[r2SCAN+rVV10] Mn₂MoS₂Se₄ [P3m1, trigonal]: E_f = -0.65 eV atom⁻¹
[PET-OMat-S (machine-learned potential)] Co₇Ge [Fm3̄m, cubic]: bulk elastic modulus = 140 GPa